First-principles data

Sc4Ga3Si in Pmm2, Sb substituting for Si, 1 in 4
functional: PBEsol
density of states within about 0.4 eV of the Fermi level: 0.731 states/eV per atom